{"compound": "amorphous-phase InGaZnO4", "system": "O atom (bonded to 1 In and 3 Zn; 3.54 Å from the defect) at interstitial H (charge -1; as a hydroxyl; nearest metals Zn at 2.3 Å, In at 2.4 Å, Zn at 2.4 Å, Zn at 2.5 Å and Zn at 2.8 Å)", "method": "HSE06 on r2SCAN geometries", "remark": "such values missed their lab check; a learned potential made the glass; it may ionize in a larger cell; metals trap two of the electrons, and in HSE06 such forms are almost never as stable as charge +1; includes a lasting rearrangement of the glass", "¹⁷O quadrupole coupling constant (C_Q) [MHz]": -2.97}